α-cristobalite SiO2(101) with 4.9 single silanols per nm², band of the O-H stretch of weakly hydrogen-bonded OH bonded to Si (one mode per cell) at the reacting site before the step O-MoCl4* + H2S → O-MoCl3(SH)* + HCl (earlier: MoCl5 binds at O-H and loses Cl as HCl), 1.6 nm² cell | PBEsol | mean bond length ⟨r⟩ of the stretching bonds 0.985 Å